Simulation summary

When Zr2GeSi [P21/m] is calculated with r2SCAN meta-GGA, the PDOS(EF) of zirconium 4d orbitals per eV per atom of Zr is 0.39, the PDOS(EF) of germanium 4s orbitals per eV per atom of Ge is 0.006, the PDOS(EF) of germanium 4p orbitals per eV per atom of Ge is 0.066 and the PDOS(EF) of silicon 3p orbitals per eV per atom of Si is 0.061.
When Hf8C4N3 [C2/m] is calculated with r2SCAN meta-GGA, the PDOS(EF) of hafnium 5d orbitals per eV per atom of Hf is 0.30, the PDOS(EF) of carbon 2p orbitals per eV per atom of C is 0.095 and the PDOS(EF) of nitrogen 2p orbitals per eV per atom of N is 0.082.
We ran r2SCAN meta-GGA on LaRh2GaAs [P4/nmm] and found that its PDOS(EF) of lanthanum 5d orbitals per eV per atom of La is 0.87, its PDOS(EF) of lanthanum 4f orbitals per eV per atom of La is 0.11, its PDOS(EF) of rhodium 4d orbitals per eV per atom of Rh is 0.80, its PDOS(EF) of gallium 4s orbitals per eV per atom of Ga is 0.046, its PDOS(EF) of gallium 4p orbitals per eV per atom of Ga is 0.74 and its PDOS(EF) of arsenic 4s orbitals per eV per atom of As is 0.029.
When In3Te [Imm2] is calculated with r2SCAN+rVV10, the PDOS(EF) of indium 5s orbitals per eV per atom of In is 0.11, the PDOS(EF) of indium 5p orbitals per eV per atom of In is 0.22, the PDOS(EF) of tellurium 5s orbitals per eV per atom of Te is 0.019 and the PDOS(EF) of tellurium 5p orbitals per eV per atom of Te is 0.22.
We ran r2SCAN meta-GGA on Ca2ZnRuO6 [C2/m] and found that its PDOS(EF) of calcium 3d orbitals per eV per atom of Ca is 0.060, its PDOS(EF) of zinc 3d orbitals per eV per atom of Zn is 0.044, its PDOS(EF) of ruthenium 4d orbitals per eV per atom of Ru is 1.61 and its PDOS(EF) of oxygen 2p orbitals per eV per atom of O is 0.41.
When BaIrGa [P4/nmm] is calculated with r2SCAN+rVV10, the PDOS(EF) of barium 5d orbitals per eV per atom of Ba is 0.13, the PDOS(EF) of iridium 5d orbitals per eV per atom of Ir is 0.048, the PDOS(EF) of gallium 4s orbitals per eV per atom of Ga is 0.002 and the PDOS(EF) of gallium 4p orbitals per eV per atom of Ga is 0.054.
When Ca6Pd5Pt [Cmmm] is calculated with r2SCAN meta-GGA, the PDOS(EF) of calcium 3d orbitals per eV per atom of Ca is 0.25, the PDOS(EF) of palladium 4d orbitals per eV per atom of Pd is 0.14 and the PDOS(EF) of platinum 5d orbitals per eV per atom of Pt is 0.17.
We ran r2SCAN meta-GGA on La3NiPt2 [Pnma] and found that its PDOS(EF) of lanthanum 5d orbitals per eV per atom of La is 0.85, its PDOS(EF) of lanthanum 4f orbitals per eV per atom of La is 0.083, its PDOS(EF) of nickel 3d orbitals per eV per atom of Ni is 0.33 and its PDOS(EF) of platinum 5d orbitals per eV per atom of Pt is 0.13.
We ran r2SCAN meta-GGA on LaCo2SnN [Cmcm] and found that its PDOS(EF) of lanthanum 5d orbitals per eV per atom of La is 0.26, its PDOS(EF) of lanthanum 4f orbitals per eV per atom of La is 0.081, its PDOS(EF) of cobalt 3d orbitals per eV per atom of Co is 0.56, its PDOS(EF) of tin 5s orbitals per eV per atom of Sn is 0.019, its PDOS(EF) of tin 5p orbitals per eV per atom of Sn is 0.20 and its PDOS(EF) of nitrogen 2p orbitals per eV per atom of N is 0.18.
When La2RhCuAs2O2 [P-4m2] is calculated with r2SCAN meta-GGA, the PDOS(EF) of lanthanum 5d orbitals per eV per atom of La is 0.15, the PDOS(EF) of lanthanum 4f orbitals per eV per atom of La is 0.057, the PDOS(EF) of rhodium 4d orbitals per eV per atom of Rh is 0.92, the PDOS(EF) of copper 3d orbitals per eV per atom of Cu is 0.27, the PDOS(EF) of arsenic 4s orbitals per eV per atom of As is 0.023 and the PDOS(EF) of arsenic 4p orbitals per eV per atom of As is 0.62.
We ran r2SCAN meta-GGA on Cu2AgZn2 [C2/m] and found that its PDOS(EF) of copper 3d orbitals per eV per atom of Cu is 0.068, its PDOS(EF) of silver 4d orbitals per eV per atom of Ag is 0.036 and its PDOS(EF) of zinc 3d orbitals per eV per atom of Zn is 0.006.
When EuTa6O16 [Amm2] is calculated with r2SCAN meta-GGA, the PDOS(EF) of europium 5d orbitals per eV per atom of Eu is 0.008, the PDOS(EF) of europium 4f orbitals per eV per atom of Eu is 3.93, the PDOS(EF) of tantalum 5d orbitals per eV per atom of Ta is 0.049 and the PDOS(EF) of oxygen 2p orbitals per eV per atom of O is 0.003.
When Hf2W2C3 [C2/m] is calculated with r2SCAN meta-GGA, the PDOS(EF) of hafnium 5d orbitals per eV per atom of Hf is 0.30, the PDOS(EF) of tungsten 5d orbitals per eV per atom of W is 0.72 and the PDOS(EF) of carbon 2p orbitals per eV per atom of C is 0.13.
We ran r2SCAN meta-GGA on WCoNi2 [Cmcm] and found that its PDOS(EF) of tungsten 5d orbitals per eV per atom of W is 0.57, its PDOS(EF) of cobalt 3d orbitals per eV per atom of Co is 0.43 and its PDOS(EF) of nickel 3d orbitals per eV per atom of Ni is 0.32.
When GdIr3B2 [P6/mmm] is calculated with r2SCAN meta-GGA, the PDOS(EF) of gadolinium 5d orbitals per eV per atom of Gd is 0.21, the PDOS(EF) of gadolinium 4f orbitals per eV per atom of Gd is 0.018, the PDOS(EF) of iridium 5d orbitals per eV per atom of Ir is 0.14 and the PDOS(EF) of boron 2p orbitals per eV per atom of B is 0.052.
We ran r2SCAN meta-GGA on V2Fe2Co2GaAl [P-4m2] and found that its PDOS(EF) of vanadium 3d orbitals per eV per atom of V is 0.42, its PDOS(EF) of iron 3d orbitals per eV per atom of Fe is 0.36, its PDOS(EF) of cobalt 3d orbitals per eV per atom of Co is 0.40, its PDOS(EF) of gallium 4s orbitals per eV per atom of Ga is 0.008, its PDOS(EF) of gallium 4p orbitals per eV per atom of Ga is 0.12 and its PDOS(EF) of aluminum 3p orbitals per eV per atom of Al is 0.13.
When Eu3AlVS7 [P63] is calculated with r2SCAN meta-GGA, the PDOS(EF) of europium 5d orbitals per eV per atom of Eu is 0.066, the PDOS(EF) of europium 4f orbitals per eV per atom of Eu is 2.93, the PDOS(EF) of aluminum 3p orbitals per eV per atom of Al is 0.012, the PDOS(EF) of vanadium 3d orbitals per eV per atom of V is 1.19 and the PDOS(EF) of sulfur 3p orbitals per eV per atom of S is 0.23.
When IrCu3Zn [P21/m] is calculated with r2SCAN meta-GGA, the PDOS(EF) of iridium 5d orbitals per eV per atom of Ir is 0.78, the PDOS(EF) of copper 3d orbitals per eV per atom of Cu is 0.16 and the PDOS(EF) of zinc 3d orbitals per eV per atom of Zn is 0.011.
We ran r2SCAN meta-GGA on La2NiIr3Al4 [P-4m2] and found that its PDOS(EF) of lanthanum 5d orbitals per eV per atom of La is 0.68, its PDOS(EF) of lanthanum 4f orbitals per eV per atom of La is 0.084, its PDOS(EF) of nickel 3d orbitals per eV per atom of Ni is 0.47, its PDOS(EF) of iridium 5d orbitals per eV per atom of Ir is 0.42 and its PDOS(EF) of aluminum 3p orbitals per eV per atom of Al is 0.43.
When HfTiRh [I4mm] is calculated with r2SCAN meta-GGA, the PDOS(EF) of hafnium 5d orbitals per eV per atom of Hf is 0.43, the PDOS(EF) of titanium 3d orbitals per eV per atom of Ti is 0.58 and the PDOS(EF) of rhodium 4d orbitals per eV per atom of Rh is 0.46.
We ran r2SCAN meta-GGA on LaCuAl [P21/c] and found that its PDOS(EF) of lanthanum 5d orbitals per eV per atom of La is 1.16, its PDOS(EF) of lanthanum 4f orbitals per eV per atom of La is 0.095, its PDOS(EF) of copper 3d orbitals per eV per atom of Cu is 0.13 and its PDOS(EF) of aluminum 3p orbitals per eV per atom of Al is 0.55.
When Ca2La4Bi3N2 [I4/mmm] is calculated with r2SCAN+rVV10, the PDOS(EF) of calcium 3d orbitals per eV per atom of Ca is 0.051, the PDOS(EF) of lanthanum 5d orbitals per eV per atom of La is 0.57, the PDOS(EF) of lanthanum 4f orbitals per eV per atom of La is 0.052, the PDOS(EF) of bismuth 6s orbitals per eV per atom of Bi is 0.003, the PDOS(EF) of bismuth 6p orbitals per eV per atom of Bi is 0.13 and the PDOS(EF) of nitrogen 2p orbitals per eV per atom of N is 0.030.
We ran r2SCAN meta-GGA on VRh2Ir [Ama2] and found that its PDOS(EF) of vanadium 3d orbitals per eV per atom of V is 0.40, its PDOS(EF) of rhodium 4d orbitals per eV per atom of Rh is 0.47 and its PDOS(EF) of iridium 5d orbitals per eV per atom of Ir is 0.38.
We ran r2SCAN meta-GGA on Y4GaAsSe2 [P2/m] and found that its PDOS(EF) of yttrium 4d orbitals per eV per atom of Y is 0.28, its PDOS(EF) of gallium 4s orbitals per eV per atom of Ga is 0.002, its PDOS(EF) of gallium 4p orbitals per eV per atom of Ga is 0.33, its PDOS(EF) of arsenic 4s orbitals per eV per atom of As is 0.001, its PDOS(EF) of arsenic 4p orbitals per eV per atom of As is 0.051 and its PDOS(EF) of selenium 4p orbitals per eV per atom of Se is 0.041.
When V6AuSb [Pm-3] is calculated with r2SCAN meta-GGA, the PDOS(EF) of vanadium 3d orbitals per eV per atom of V is 0.49, the PDOS(EF) of gold 5d orbitals per eV per atom of Au is 0.059, the PDOS(EF) of antimony 5s orbitals per eV per atom of Sb is 0.006 and the PDOS(EF) of antimony 5p orbitals per eV per atom of Sb is 0.052.
When Ca3AuGe3 [C2/m] is calculated with r2SCAN meta-GGA, the PDOS(EF) of calcium 3d orbitals per eV per atom of Ca is 0.18, the PDOS(EF) of gold 5d orbitals per eV per atom of Au is 0.083, the PDOS(EF) of germanium 4s orbitals per eV per atom of Ge is 0.011 and the PDOS(EF) of germanium 4p orbitals per eV per atom of Ge is 0.27.
We ran r2SCAN meta-GGA on Nb5W4Mo [P4/mmm] and found that its PDOS(EF) of niobium 4d orbitals per eV per atom of Nb is 0.41, its PDOS(EF) of tungsten 5d orbitals per eV per atom of W is 0.51 and its PDOS(EF) of molybdenum 4d orbitals per eV per atom of Mo is 0.51.
When PtAu2Ga6 [Immm] is calculated with r2SCAN meta-GGA, the PDOS(EF) of platinum 5d orbitals per eV per atom of Pt is 0.22, the PDOS(EF) of gold 5d orbitals per eV per atom of Au is 0.083, the PDOS(EF) of gallium 4s orbitals per eV per atom of Ga is 0.15 and the PDOS(EF) of gallium 4p orbitals per eV per atom of Ga is 0.31.
When SrMg6Ge2 [P4/mmm] is calculated with r2SCAN meta-GGA, the PDOS(EF) of strontium 4d orbitals per eV per atom of Sr is 0.29, the PDOS(EF) of germanium 4s orbitals per eV per atom of Ge is 0.051 and the PDOS(EF) of germanium 4p orbitals per eV per atom of Ge is 0.34.
When Ba2RhAu3In4 [P-4m2] is calculated with r2SCAN meta-GGA, the PDOS(EF) of barium 5d orbitals per eV per atom of Ba is 0.53, the PDOS(EF) of rhodium 4d orbitals per eV per atom of Rh is 0.74, the PDOS(EF) of gold 5d orbitals per eV per atom of Au is 0.090, the PDOS(EF) of indium 5s orbitals per eV per atom of In is 0.062 and the PDOS(EF) of indium 5p orbitals per eV per atom of In is 0.62.
We ran r2SCAN meta-GGA on CrPt5Sb [P4/mmm] and found that its PDOS(EF) of chromium 3d orbitals per eV per atom of Cr is 2.34, its PDOS(EF) of platinum 5d orbitals per eV per atom of Pt is 0.51, its PDOS(EF) of antimony 5s orbitals per eV per atom of Sb is 0.052 and its PDOS(EF) of antimony 5p orbitals per eV per atom of Sb is 0.20.
We ran r2SCAN meta-GGA on Hf3GeC [Cmcm] and found that its PDOS(EF) of hafnium 5d orbitals per eV per atom of Hf is 0.62, its PDOS(EF) of germanium 4s orbitals per eV per atom of Ge is 0.011, its PDOS(EF) of germanium 4p orbitals per eV per atom of Ge is 0.17 and its PDOS(EF) of carbon 2p orbitals per eV per atom of C is 0.084.